First-principles data

According to r2SCAN meta-GGA, Mn substituting for Al at the Σ5 (310)[001] symmetric tilt grain boundary in L12 Al3Sc (number of solute atoms per unit GB area = 0.95 nm⁻²) (remark: not checked against measurements) has a segregation energy from the same sort of site in bulk Al3Sc (negative if bound) at the most stable site of -1.12 eV.